GGA-PBEsol predicts that the band of the twist of CH2 bonded to C and Zn (mixed with the rock of CH3 bonded to C; one mode per cell) at the reacting site after the step Hf-O-H* + ZnEt2 → Hf-O-ZnEt* + C2H6 (earlier: HfCl4 binds at O-H and loses Cl as HCl, then H2O replaces the grafted group's Cl with OH, releasing HCl (three times)) on hydroxylated α-cristobalite SiO2(101) (single silanols, 4.9 OH/nm²) (cell covering 1.6 square nanometres) (remark: such values missed their lab check in r2SCAN+rVV10; another conformer than in r2SCAN+rVV10; the product may have lower forms) has a band position (harmonic approximation) of 1201 1/cm.